Simulation summary

Calculations on cubic ScRhSb (space group F-43m) (elements: Sb and Sc) with DFT-r2SCAN yield an energy of the cheapest swap of Sb and Sc of 1.97 eV.